Formula	System	Theory	Remark	Result
α-cristobalite SiO2(101) with 4.9 NH2 per nm²	etch step (*O)3Si(NH2) + HF(g) + H2O(g) → (*O)3SiF + H2O(g) + NH3(g) (HF replacing NH2, with H2O as the proton's relay), 1.63 nm² cell	transition-state theory on HSE06-D3(BJ)//r2SCAN+rVV10 with a CCSD(T) cluster correction	r2SCAN+rVV10 missed its lab check on barriers; the surface is metastable, as it has a lower form	log₁₀ of the surface reaction rate constant k (s⁻¹) from the adsorbed state at 25 °C -3.5; log₁₀ of the surface reaction rate constant k (s⁻¹) from the adsorbed state at 250 °C 3.1; log₁₀ of the surface reaction rate constant k (s⁻¹) from the adsorbed state at 600 °C 6.5
β-Si$_3$N$_4$(0001) surface with 6.0 NH$_2$/nm² and 6.0 NH/nm²	reaction Si-N-H* + BCl3 → Si-N-BCl2* + HCl (next cycle's ligand exchange; following N-H* + SiCl4 → N-SiCl3* + HCl and then N-SiCl3* + NH3 → N-SiCl2(NH2)* + HCl and then N-SiCl2(NH2)* + NH3 → N-SiCl(NH2)2* + HCl and then N-SiCl(NH2)2* + NH3 → N-Si(NH2)3* + HCl; the grafted Si is bonded to one NH of the surface), computational cell spanning 1.50 nm^2	transition-state theory on RPBE//r2SCAN+rVV10	r2SCAN+rVV10 missed its lab check on barriers	log10 k for the surface reaction of the adsorbed reactant (k in s⁻¹, 100 °C) 1.2; log10 k for the surface reaction of the adsorbed reactant (k in s⁻¹, 200 °C) 3.8; log10 k for the surface reaction of the adsorbed reactant (k in s⁻¹, 300 °C) 5.4; log10 k for the surface reaction of the adsorbed reactant (k in s⁻¹, 400 °C) 6.6
otherwise H-covered Ge(001)-2×1	reaction Ga(C2H5)2* → GaH(C2H5)* + C2H4(g) (β-hydride elimination; the group's β H atom goes to the Ga atom that bore the alkyl) at the two atoms of one dimer (Ge-Ga(C2H5)2 and Ge-H), 2.56 nm² cell	transition-state theory on RPBE//r2SCAN+rVV10	not checked against measurements	lg(k/s⁻¹) at 300 °C 1.3; lg(k/s⁻¹) at 400 °C 3.0; lg(k/s⁻¹) at 500 °C 4.3
2×1 reconstruction of the clean Si(001) surface	reaction H2S(g) → SH* + H* (dissociative adsorption) at facing atoms of two dimer rows (bare Si and bare Si), 2.36 nm² simulation cell	transition-state theory on RPBE//r2SCAN+rVV10	r2SCAN+rVV10 missed its lab check on barriers; a state with two lone dangling bonds may have a lower, spin-polarized form	log10 k (s⁻¹) for barrier crossing from the adsorbed state, 400 °C 11.4; log10 k (s⁻¹) for barrier crossing from the adsorbed state, 600 °C 11.7; log10 k (s⁻¹) for barrier crossing from the adsorbed state, 800 °C 11.9; log10 k (s⁻¹) for barrier crossing from the adsorbed state, 1000 °C 12.0